Simulation summary

We ran DFT-LDA on a sheet of gallium monotelluride (GaTe) and found that its ionization potential is 5.28 eV.
We ran PBEsol+D3 on As3Ga4N (No. 8) and found that its N(E) within ~0.4 eV of EF is 0.071 states/eV per atom.
When AgAs2PtSr2 (No. 187) is calculated with GGA-PBEsol, the N(E) within ~0.2 eV of EF is 0.345 states/eV per atom, the Hill-averaged shear modulus GH is 33.32 GPa, the isotropic Young's modulus in the Voigt–Reuss–Hill (VRH) scheme is 86.03 GPa, the elastic tensor component C11 is 148.2 GPa, the elastic tensor component C12 is 80.11 GPa and the elastic tensor component C13 is 31.83 GPa.
When an I_Te center in NiAs-type zirconium monotelluride (1/18 substitution) is calculated with GGA-PBE, the N(E) within ~0.4 eV of EF is 0.481 states/eV per atom.
We ran GGA-PBE on the m-hafnium(IV) oxide (0 1 0) surface (10.4 Å thick layer) and found that its ionization potential is 3.59 eV.
When a V_Zn^{0} center in HgMg2O4Zn (No. 38) (vs. pure elements, 32 atoms/cell) is calculated with r²SCAN+rVV10 (remark: doubtful: it includes the strain energy of another functional's geometry), the formation energy is 6.01 eV.
When AlIn2Sb3 (No. 119) is calculated with SevenNet-0 (machine-learned potential), the enthalpy of formation is -0.13 eV/atom.
When the AsPSnZn (11-20) surface (No. 160) (8.3 Å thick layer) is calculated with GGA-PBE, the γ_surf is 0.52 J/m2.
We ran GGA-PBE on N2TiZr (No. 123) and found that its N(E) within ~0.4 eV of EF is 0.408 states/eV per atom.
When the (11-20) face of magnesium tin nitride (MgSnN2) (No. 160) (10.1 Å thick layer) is calculated with MACE-MPA-0 (machine-learned potential), the γ_surf is 1.36 J/m2.
We ran GGA-PBE on Ga4P3Sb (No. 215) and found that its Hill-averaged shear modulus GH is 43.21 GPa, its isotropic Young's modulus in the Voigt–Reuss–Hill (VRH) scheme is 106.2 GPa, its E_mix (ref. GaSb and GaP, both F-43m) is 62.51 meV atom⁻¹, its isotropic Poisson ratio (VRH) is 0.230, its Vickers hardness predicted by an empirical model is 6.525 GPa and its vL (polycrystal) is 5.251 km s⁻¹.
When the orthorhombic sodium borofluoride (0 0 1) surface (10.3 Å thick layer) is calculated with GGA-PBEsol, the ionization potential is 9.22 eV.